Within r2SCAN with HSE06 band edges, the point defect Mn<sub>Zn</sub> in Ag<sub>2</sub>ZnSiSe<sub>4</sub> (space group I-4) (at the chemical potential limit most favorable to the defect) is found to have a defect formation energy at the valence band maximum (q = +2) of 0.47 eV, a defect formation energy at the valence band maximum (q = +1) of 0.09 eV and a defect formation energy at the valence band maximum (q = 0) of 0.01 eV.
A vanadium-on-Sr substitution in Ba<sub>3</sub>SrO<sub>4</sub> (space group Cmmm) (at the chemical potential limit most favorable to the defect) was studied in r2SCAN with HSE06 band edges (remark: further charges may be stable), where its defect formation energy at the valence band maximum (q = +3) equals -6.52 eV, its defect formation energy at the valence band maximum (q = +2) equals -4.22 eV, its defect formation energy at the valence band maximum (q = +1) equals -1.11 eV and its defect formation energy at the valence band maximum (q = 0) equals 1.83 eV.
Eu on Ba's site in BaAl(BO3)F2 (space group P-62c) (in the growth that favours it most) was studied in r2SCAN with HSE06 band edges, where its defect formation energy at the valence band maximum (q = +1) equals -2.21 eV and its defect formation energy at the valence band maximum (q = 0) equals 0.49 eV.
Within r2SCAN+rVV10 with HSE06 band edges, the point defect V<sub>Ba</sub> in BaZnSnS<sub>4</sub> (space group Fdd2) (Wyckoff site 8a, (x, y, z) = (0, 0, 0.5), atomic chemical potentials minimizing the defect formation energy) (remark: further charges may be stable) is found to have a defect formation energy at the valence band maximum (q = +3) of 2.36 eV.
Within r2SCAN with HSE06 band edges, a vanadium-on-Ta substitution in monoclinic RbTaO<sub>3</sub> (Wyckoff 4i, x = 0.26, y = 0, z = 0.7, growth conditions giving the defect its lowest formation energy) is found to have a defect formation energy at the valence band maximum (q = +1) of -0.02 eV and a defect formation energy at the valence band maximum (q = 0) of 1.02 eV.
Within r2SCAN with HSE06 band edges, the point defect Mn<sub>Mg</sub> in MgS (space group F-43m) (at the chemical potential limit most favorable to the defect) is found to have a defect formation energy at the valence band maximum (q = +3) of 0.22 eV, a defect formation energy at the valence band maximum (q = +2) of -0.43 eV, a defect formation energy at the valence band maximum (q = +1) of -0.46 eV and a defect formation energy at the valence band maximum (q = 0) of 0.26 eV.
Within r2SCAN with HSE06 band edges, the point defect Ta<sub>Ti</sub> in baddeleyite-type TiO<sub>2</sub> (at the chemical potential limit most favorable to the defect) (remark: further charges may be stable) is found to have a defect formation energy at the valence band maximum (q = +1) of -3.06 eV.
Interstitial O in Bi2SiO5 (space group Cmc21) (in the growth that favours it most) was studied in r2SCAN with HSE06 band edges (remark: further charges may be stable), where its defect formation energy at the valence band maximum (q = +3) equals 0.72 eV.
The point defect Pd<sub>Ta</sub> in B-Ta<sub>2</sub>O<sub>5</sub> (at the chemical potential limit most favorable to the defect) was studied in r2SCAN with HSE06 band edges, where its defect formation energy at the valence band maximum (q = +1) equals 2.28 eV, its defect formation energy at the valence band maximum (q = 0) equals 3.17 eV, its defect formation energy at the valence band maximum (q = -1) equals 4.48 eV, its defect formation energy at the valence band maximum (q = -2) equals 7.25 eV, its defect formation energy at the valence band maximum (q = -3) equals 10.34 eV and its defect formation energy at the valence band maximum (q = -4) equals 14.85 eV.
Within r2SCAN with HSE06 band edges, the point defect F<sub>O</sub> in Cd<sub>4</sub>OS<sub>3</sub> (space group Pmn2<sub>1</sub>) (at the chemical potential limit most favorable to the defect) is found to have a defect formation energy at the valence band maximum (q = 0) of 0.49 eV.
The point defect Tm<sub>Sr</sub> in SrZrF<sub>6</sub> (space group Cmme) (at the chemical potential limit most favorable to the defect) was studied in r2SCAN with HSE06 band edges (remark: further charges may be stable), where its defect formation energy at the valence band maximum (q = 0) equals 0.84 eV.
Within r2SCAN with HSE06 band edges, Cr on Hf's site in HfTi3O8 (space group P-1) (in the growth that favours it most) is found to have a defect formation energy at the valence band maximum (q = +2) of -1.56 eV, a defect formation energy at the valence band maximum (q = +1) of -0.51 eV, a defect formation energy at the valence band maximum (q = 0) of 0.82 eV and a defect formation energy at the valence band maximum (q = -1) of 2.78 eV.
The point defect Fe<sub>Si</sub> in BaSiN<sub>2</sub> (space group Cmce) (at the chemical potential limit most favorable to the defect) was studied in r2SCAN with HSE06 band edges, where its defect formation energy at the valence band maximum (q = +2) equals -0.39 eV and its defect formation energy at the valence band maximum (q = +1) equals 0.14 eV.
The point defect In<sub>i</sub> in In<sub>4</sub>Sn<sub>3</sub>O<sub>12</sub> (space group P1) (at the chemical potential limit most favorable to the defect) was studied in r2SCAN with HSE06 band edges (remark: further charges may be stable), where its defect formation energy at the valence band maximum (q = +1) equals 0.61 eV.
The point defect Mo<sub>V</sub> in β-V<sub>2</sub>O<sub>5</sub> (space group P2<sub>1</sub>/m) (position 2e, fractional coordinates 0.74, 0.25, 0.22, with the crystal's decomposition phases as atomic reservoirs) was studied in r2SCAN+rVV10 with HSE06 band edges (remark: further charges may be stable), where its defect formation energy at the valence band maximum (q = +1) equals -2.28 eV.
Within r2SCAN with HSE06 band edges, the point defect Si<sub>Al</sub> in GaAlF<sub>6</sub> (space group R-3) (at the chemical potential limit most favorable to the defect) (remark: further charges may be stable) is found to have a defect formation energy at the valence band maximum (q = +1) of -5.50 eV and a defect formation energy at the valence band maximum (q = 0) of 1.53 eV.